Calculated properties

[DFT-PBEsol] alpha-scandium, at 1.5 GPa: density of states within about 0.2 eV of the Fermi level = 1.863 states/eV per atom, mean Fermi velocity = 2.529 10⁵ m/s